- PtCoO2 in R-3m, delafossite structure, in shear on (0001) along [01-10], other stresses relaxed: r²SCAN normal strain ε_n across the shear plane at γ = 21% -1.0 %, normal strain ε_n across the shear plane at γ = 24.5% -1.2 %, normal strain ε_n across the shear plane at γ = 28% -1.2 %, normal strain ε_n across the shear plane at γ = 31.5% -1.1 %, normal strain ε_n across the shear plane at γ = 35% -0.7 %, normal strain ε_n across the shear plane at γ = 36.8% -0.2 %
- Ni3Sn4 in C2/m, #12, Ni3Sn4-type structure, axes b < c < a, β = 105°, in shear on (010) along [001], other stresses relaxed: r²SCAN normal strain ε_n across the shear plane at γ = 1.4% 0.0 %, normal strain ε_n across the shear plane at γ = 3.5% 0.1 %, normal strain ε_n across the shear plane at γ = 7% 0.5 %, normal strain ε_n across the shear plane at γ = 10.5% 0.9 %, normal strain ε_n across the shear plane at γ = 14% 1.4 %, normal strain ε_n across the shear plane at γ = 17.5% 1.9 %
- CuAl2 in I4/mcm, #140, C16, [1-11](110) shear, all other σ_ij = 0: r²SCAN normal strain ε_n across the shear plane at γ = 18.4% 0.7 %, normal strain ε_n across the shear plane at γ = 19.2% 1.2 %, normal strain ε_n across the shear plane at γ = 21% 1.7 %, normal strain ε_n across the shear plane at γ = 22.8% 1.6 %, normal strain ε_n across the shear plane at γ = 24.5% 1.5 %
- Ru2Al3 in I4/mmm, #139, Os2Al3-type crystal, [010] shear loading on (001), cell otherwise free to relax: r²SCAN normal strain ε_n across the shear plane at γ = 1.4% 0.0 %, normal strain ε_n across the shear plane at γ = 3.5% 0.0 %, normal strain ε_n across the shear plane at γ = 7% 0.1 %, normal strain ε_n across the shear plane at γ = 10.5% 0.2 %, normal strain ε_n across the shear plane at γ = 14% 0.3 %, normal strain ε_n across the shear plane at γ = 17.5% 0.4 %